Simulation summary

[ωB97X-D3(BJ)] gaseous GaOBr⁻, doublet, anion of: bromooxogallium: zero point energy (ZPE) = 0.069 eV
[ωB97X-D3(BJ)] gaseous COF2, name: carbonyl fluoride: zero point energy (ZPE) = 0.388 eV
[ωB97X-D3(BJ)] gaseous SiMeCl3⁺, doublet, cation of: trichloro(methyl)silane: zero point energy (ZPE) = 1.103 eV, smallest harmonic wavenumber = 132 cm^-1, highest normal-mode frequency (harmonic) = 3244 cm^-1
[ωB97X-D3(BJ)] gaseous AsCl2(NEt2)⁻, doublet, anion of: dichloro(diethylamino)arsine: zero point energy (ZPE) = 3.849 eV
[ωB97X-D3(BJ)] gaseous Sc(SH)⁻, doublet, anion of: (sulfanyl)scandium: zero point energy (ZPE) = 0.211 eV
[ωB97X-D3(BJ)] gaseous SnCl(NMe2)⁻, doublet, anion of: chloro(dimethylamido)tin: zero point energy (ZPE) = 2.221 eV
[ωB97X-D3(BJ)] gaseous SrCl⁻, singlet, anion of: strontium monochloride: zero point energy (ZPE) = 0.016 eV, harm. freq. = 261 cm^-1
[ωB97X-D3(BJ)] gaseous BCl3(NHMe2)⁺, doublet, in loosely held pieces, cation of: trichloro(dimethylamine)boron: zero point energy (ZPE) = 2.705 eV
[ωB97X-D3(BJ)] gaseous V(OMe)4⁺, singlet, cation of: tetramethoxovanadium: zero point energy (ZPE) = 4.618 eV
[ωB97X-D3(BJ)] gaseous GaMe2(SiH3)⁺, doublet, cation of: dimethyl(silyl)gallium: zero point energy (ZPE) = 2.597 eV
[ωB97X-D3(BJ)] gaseous CHCl=CHCl, name: (Z)-1,2-dichloroethylene: zero point energy (ZPE) = 0.946 eV, smallest harmonic wavenumber = 170 cm^-1, highest normal-mode frequency (harmonic) = 3255 cm^-1
[ωB97X-D3(BJ)] gaseous Sr(O2CH), name: (formato)strontium: zero point energy (ZPE) = 0.623 eV, smallest harmonic wavenumber = 188 cm^-1, highest normal-mode frequency (harmonic) = 3024 cm^-1